| Compound | System | Functional | Remark | Solution energy at the lowest site (from the free gas, negative if bound, median over 5 cells) [eV] |
|---|---|---|---|---|
| a-SiO2 with OH:Si = 1:6 (Si36O75H6 cell) | one Ar atom | r2SCAN on r2SCAN+rVV10 geometries | not checked against measurements; the glass is a bond-switching model | -0.07 |